Cu2O(100) slab with 5.6 bridge-bonded OH per nm² (native Cu oxide model), reaction O-H* + HfCl4 → O-HfCl3* + HCl, 1.43 nm² cell / HSE06-D3(BJ)//r2SCAN+rVV10 (remark: r2SCAN+rVV10 missed its lab check on barriers) / activation energy from the adsorbed state 1.00 eV / ΔE‡ relative to the separated reactants -0.92 eV
α-quartz SiO2(0001) with 9.7 geminal silanols per nm², etch step (*O)2Si(OH)2 + HCOOH(g) → (*O)Si(OCHO)(OH)2 + *OH (HCOOH breaking the Si-O back bond), 1.44 nm² cell / HSE06-D3(BJ)//r2SCAN+rVV10 with a CCSD(T) cluster correction (remark: r2SCAN+rVV10 missed its lab check on barriers) / activation barrier relative to the adsorbed reactants 2.28 eV / saddle-point energy relative to the separated-reactant asymptote 1.71 eV / energy barrier for the reverse reaction 0.50 eV
β-Si3N4(0001) with 6.0 NH2 and 6.0 NH per nm², reaction N-Hf(NMe2)3* + NH3 → N-Hf(NH2)(NMe2)2* + HNMe2 (co-reactant's ligand exchange; following N-H* + Hf(NMe2)4 → N-Hf(NMe2)3* + HNMe2; the grafted Hf is bonded to one NH and one NH2 of the surface), 1.50 nm² cell / HSE06-D3(BJ)//r2SCAN+rVV10 (remark: r2SCAN+rVV10 missed its lab check on barriers) / activation barrier relative to the adsorbed state 0.92 eV / ΔETS with reactants at infinite separation as reference 0.19 eV / Eb,rev referenced to the adsorbed products 0.37 eV
otherwise H-terminated Si(110), reaction SiH2CH3* → SiH* + CH4(g) (elimination from an adsorbed fragment; the group's CH3 leaves with one of its own H atoms) at two bonded surface atoms (Si-SiH2CH3 and Si-H), 1.25 nm² cell / HSE06-D3(BJ)//r2SCAN+rVV10 (remark: not checked against measurements) / activation barrier relative to the start of the reaction pathway 2.80 eV / Eb,rev referenced to the adsorbed products 1.06 eV
amorphous TiO2 film surface with an areal OH density of 4.1/nm², reaction Ru(acac)3 → Ru(acac)2* + acac* (Ru(acac)3 = tris(acetylacetonato)ruthenium), 1.46 nm² cell / optB88-vdW//r2SCAN+rVV10 (remark: r2SCAN+rVV10 missed its lab check on barriers; a lower, reacted state exists; one patch of a glass that a learned potential made) / activation energy from the adsorbed state 1.43 eV
hydroxylated monoclinic HfO2(001) with 7.6×10¹⁴ cm⁻² bridging OH groups, reaction O-H* + ZrCp(NMe2)3 → O-Zr(C5H5)(NMe2)2* + HNMe2 (first ligand exchange), 1.06 nm² cell / RPBE//r2SCAN+rVV10 (remark: r2SCAN+rVV10 missed its lab check on barriers; a lower path may exist; crowded by its periodic images) / activation barrier relative to the adsorbed state -0.47 eV / ΔETS with reactants at infinite separation as reference 1.67 eV / Eb,rev referenced to the adsorbed products 0.93 eV
uncovered Pd(111) surface, etch step CHF3(g) → CHF2 (on 1 Pd) + F (on 3 Pd) (CHF3 breaking its C-F bond), 1.05 nm² cell / rev-vdW-DF2//r2SCAN+rVV10 (remark: not checked against measurements; its electronic state is in doubt) / activation barrier relative to the adsorbed state 1.96 eV / saddle-point energy relative to the separated reactants 1.78 eV / energy barrier for the back reaction 1.26 eV / overall barrier height, max(Ej − Ei) for state j after state i 1.96 eV
Si2N2O (amorphous), reaction Si-O + H2O → Si-OH + H-O of one molecule with one Si-O bond, mean over 3 typical bonds / r2SCAN+rVV10 (remark: barely checked against measurements; a learned potential made the glass; probably about 0.2 eV too low, to judge by coupled cluster on molecules; at some sites the attacked bond doesn't fully break; at some sites it includes the molecule's move from another atom, where it may react more easily) / Ea (from the molecule's lowest state next to the bond) 2.41 eV
otherwise adsorbate-free GaN(10-10) slab with an applied in-plane strain of −3.0%, reaction NH3(g) + CH3* → NH2* + CH4(g) (exchange with a surface group; the molecule's H atom bonds to the surface group's C atom, and the rest of the molecule stays on the surface) at a surface Ga atom, a neighbouring N bears H, 1.24 nm² cell / RPBE//r2SCAN+rVV10 (remark: not checked against measurements) / activation barrier relative to the adsorbed state 1.57 eV / ΔETS with reactants at infinite separation as reference 0.53 eV / Eb,rev referenced to the adsorbed products 1.08 eV
Cu (111), bare, reaction HfCl4 → HfCl3* + Cl* at a full inhibitor layer of ethanol (bound by EtOH → C2H5O* + ½ H2; 4.7 per nm²), less one molecule per cell,, 1.48 nm² cell / optB88-vdW//r2SCAN+rVV10 (remark: not checked against measurements; includes a rearrangement of the surface; the inhibitors move aside, over an unknown barrier) / activation energy from the adsorbed state 0.41 eV
Si0.5Ge0.5(100)-(2×1), with one H on each dimer atom, reaction SiH3Me → SiH2Me* + H* (opening one of the surface's Si-Ge bonds; SiH3Me = methylsilane), 1.22 nm² cell / r2SCAN+rVV10 (remark: this method missed its lab check on barriers; one random arrangement of the alloy) / activation energy from the adsorbed state 2.00 eV / ΔE‡ relative to the separated reactants 1.74 eV
MgCl2(10-14) facet, ligand transfer Cl* + Hacac → acac* + HCl, which hands acac to a top Mg atom (originally bonded to 5 Cl), 1.56 nm² cell / HSE06-D3(BJ)//r2SCAN+rVV10 (remark: r2SCAN+rVV10 missed its lab check on barriers; a higher saddle may lie on the way; a lower path may exist; the saddle may be that of another motion) / activation barrier relative to the adsorbed state 1.62 eV / saddle-point energy relative to the separated reactants 0.38 eV / reverse barrier height referenced to the adsorbed products 0.13 eV